First-principles data

Compound & Space group & Case & Method & Remark & Net moment [μB/atom] & experimental value \\
\hline
NiTa₂O₆ & P4₂/mnm, #136 & (0 0 1) surface, d_slab = 4.5 Å & HSEsol & - & 0.2 & - \\
MnFe3Co2 & Cmmm & - & HSE & - & 2.6 & - \\
SrNiF₄ & Cmc2₁, #36 & - & GGA-PBEsol & not the ground state & 0.3 & - \\
Fe12GaSn & P2/m & - & vdW-DF2 & - & 1.9 & - \\
Sr₂CoTcO₆ & I4/m, #87 & (1 0 0) surface, d_slab = 8.2 Å & N12 & not the ground state & 0.2 & - \\
Fe₁₂Co₃Ni & Pm3̄m, #221 & - & HSE & - & 2.5 & - \\
MnRhP & Pnma, #62 & - & r²SCAN & - & 1.1 & MnRhP (Fe2P type, P-62m): saturation moment per atom 1 μB \\
RbCrI₃ & C2/m, #12 & (1 0 0) surface, d_slab = 20.4 Å & r²SCAN+rVV10 & - & 0.8 & - \\